Simulation summary

Formula & Case & Theory & Remark & Quadrupole coupling C_Q of ¹⁷O [MHz] \\
\hline
amorphous InGaZnO4 of low density (4.75 g/cm³) & O atom (bonded to 2 In and 1 Zn at 1.94 to 2.08 Å), defect-free, quenched sample 8 & r2SCAN with semicore states & such values missed their lab check; a learned potential made the glass & 4.92 \\